First-principles data

formula; space group; case; theory; result
Hf4B4BiS; No. 187; spin-orbit: if heavy; the Boltzmann equation for a metal (on r2SCAN's electron-phonon coupling, with PBEsol's spin-orbit correction); "phonon-limited electrical resistivity at 300 K 21.51 μΩ-cm; phonon-limited resistivity at 300 K along the most conductive direction (r2SCAN, with any spin-orbit correction) 15.54 μΩ-cm; maximum-to-minimum directional resistivity ratio from r2SCAN with any spin-orbit coupling correction 5.95; electron mean free path λ at 300 K (r2SCAN, with any SOC correction) 9.7 nm; Drude relaxation time at 300 K (r2SCAN, with any spin-orbit correction) 13.0 fs; electrical resistivity of a square nanowire 8 nm wide at 300 K (r2SCAN, with any SOC correction) 27.4 μΩ-cm"
ThSiO4; P21/c; -; r²SCAN; "elastic shear modulus 71 GPa; Young's modulus E 187 GPa"
VNb11O12; No. 139; -; r2SCAN+U; "crystal density 7.07 g/cm³; E_compound − E_competing phases 14 meV per atom; DOS at the Fermi level 0.29 per eV per atom"
Ti3MgN4; No. 139; -; r²SCAN; average volume per atom 9.5 Å³ per atom